Simulation summary

Crystal & Space group & Theory & Bulk modulus B0 [GPa] \\
\hline
rhombohedral HfTe2 & R-3m & r2SCAN+D4 & 23 \\